- ordered Hf0.5Zr0.5SnO4 (No. 5): PBEsol bulk modulus B 201 GPa